{"compound": "rhombohedral potassium calcium fluoride", "space_group": "R3c, no. 161", "method": "PBEsol", "magnetization M [μB/atom]": 0.00}
{"compound": "tetragonal CsAuI2Br", "space_group": "I4/mmm, no. 139", "method": "r2SCAN+rVV10", "remark": "or more", "m*e along the heaviest axis [m0]": 50}
{"compound": "orthorhombic KCu2S2", "space_group": "Pnnm, no. 58", "system": "wavelength: 633, thickness: 10", "method": "r2SCAN", "minimum plasma energy over polarizations [eV]": 0.21, "ratio of the second-largest to the largest principal plasma energy": 0.79, "spectral width of the transparent region above the lowest plasmon frequency [eV]": 1.66, "optical reflectance for 633 nm light [%]": 47, "plasmonic FOM (−Re ε/Im ε) at 633 nm": 0.54, "CIE L*": 54}
{"compound": "Ba3H2I4", "space_group": "P21/m", "method": "r2SCAN+rVV10", "magnetization M [μB/atom]": 0.00}
{"compound": "triclinic GeSiAs2O7", "space_group": "P1, no. 1", "method": "r2SCAN+rVV10", "calculated density [g cm⁻³]": 3.51, "cohesive energy of the solid [eV per atom]": 5.04}
{"compound": "tetragonal Cr3NiH4", "space_group": "P4/mmm, no. 123", "method": "r2SCAN", "calculated bandgap [eV]": 0.00}
{"compound": "orthorhombic strontium hafnium sulfide", "space_group": "Pnma, no. 62", "method": "r2SCAN+rVV10", "maximum eigenvalue of the hole effective-mass tensor [m0]": 1.65, "splitting between the top two valence bands at the VBM [eV]": 0.23, "smallest splitting between the lowest and next conduction bands near the conduction band minimum [eV]": 0.13, "minimum splitting between the top two valence bands near the VBM [eV]": 0.06, "energy of the lowest opposite-spin conduction state above the conduction band minimum [eV]": 0.00, "magnitude of the exchange splitting of the valence band edge [eV]": 0.00}
{"compound": "orthorhombic RbAu2NbS4", "space_group": "I222, no. 23", "method": "HSE06", "calculated bandgap [eV]": 1.50}
{"compound": "BaSrPt2C6", "space_group": "P6mm", "method": "r2SCAN", "cell volume per atom [Å³/atom]": 15.7}
{"compound": "rhombohedral KZn4Sb3O12", "space_group": "R3, no. 146", "method": "r2SCAN, of the electrons alone, at long wavelengths", "RI": 1.934, "linear birefringence": 0.017}
{"compound": "orthorhombic LuPtGe", "space_group": "Pnma, no. 62", "method": "r2SCAN", "magnetization M [μB/atom]": 0.00}
{"compound": "rhombohedral ZnScGaO4", "space_group": "R3m, no. 160", "system": "gap: G0W0", "method": "the Bethe-Salpeter equation (on r2SCAN's bands)", "BSE binding energy of the lowest singlet exciton [eV]": 0.343, "energy of the first bright exciton relative to the lowest singlet exciton [meV]": 0.000, "energy of the first non-dark singlet exciton relative to the lowest singlet [meV]": 0.000}
{"compound": "rhombohedral LiBi2TaO6", "space_group": "R3, no. 146", "method": "r2SCAN", "calculated bandgap [eV]": 3.59}
{"compound": "1T-Nb2CS2", "space_group": "P-3m1", "method": "r2SCAN+rVV10", "formation energy per atom [eV per atom]": -1.05}
{"compound": "TiCrH4", "space_group": "P4/mmm", "method": "r2SCAN", "calculated density [g cm⁻³]": 4.13, "signed distance to the hull of all other phases (positive above) [meV/atom]": -3, "cohesive energy of the solid [eV per atom]": 3.20, "Fermi-level density of states [per eV per atom]": 0.24}
{"compound": "Ti2TaB4", "space_group": "Imm2", "method": "r2SCAN", "cell volume per atom [Å³/atom]": 9.9}